Computed values

| formula | space group | system | functional | remark | calculated band gap [eV] |
|---|---|---|---|---|---|
| triclinic C4H12Br6O4Ta2 | P-1, triclinic | - | HSE06+D3 | - | 3.6 |
| NaGaTe2 | P-4m2 | -0.5% biaxial strain in the (001) plane | HLE17 | - | 0.8 |
| YHf2NbO8 | I-4m2 | - | mBJ | - | 3.7 |
| trigonal GeSi4C5 | P3m1, trigonal | - | SCAN | - | 2.0 |
| MnPd2In | Fm-3m | - | HISS | - | 0.0 |
| tetragonal Au2Mg2Ba | I4/mmm, tetragonal | - | HSE06 | - | 0.0 |
| rhombohedral GeSc2Se2Te2 | R-3m, rhombohedral | - | r2SCAN | - | 0.0 |
| monoclinic Ta3ZrC4 | C2/m, monoclinic | +1.6% uniaxial strain along [100], other dimensions held | vdW-DF-cx | - | 0.0 |
| hexagonal BaGe3O4 | P-62c, hexagonal | +2.4% biaxial strain in the (10-10) plane | optB86b-vdW | - | 2.3 |
| trigonal Li14P2N6O3 | P-3, trigonal | - | TPSS | - | 3.9 |
| trigonal Cu2RbCsSbP | P-3m1, trigonal | - | HSE06 | - | 0.0 |
| monoclinic InCuBr4 | C2/m, monoclinic | -2.4% biaxial strain in the (100) plane | HSE06 | doubtful: the differences between the cells may be largely numerical noise or rounding | 1.0 |
| orthorhombic GeSnPAs | I2_12_12_1, orthorhombic | - | LDA | - | 0.0 |
| monoclinic Ti2CoS4 | C2/m, monoclinic | at 4 GPa | MS-PBEl | - | 0.0 |
| tetragonal GaFeCr2N | P4/mmm, tetragonal | -1.2% biaxial strain in the (001) plane | rMS-RPBEl | - | 0.0 |
| rhombohedral Mo2Ti3C2N3 | R3m, rhombohedral | at 16 GPa | LDA | - | 0.0 |